{"compound": "bare Rh(111) surface", "system": "surface Rh atom (bonded to 9 Rh, and to B of the adsorbate; 0.1 Å below the adsorbate-free surface's top heavy atom) beside intact adsorbed BCl3, coverage 1.01 per nm²", "method": "r²SCAN+rVV10", "remark": "at best metastable, as a reacted form is lower", "shortest Rh–Rh bond length [Å]": 2.62, "d_max(Rh–Rh) [Å]": 2.72, "bond length between surface Rh and adsorbate B [Å]": 2.02}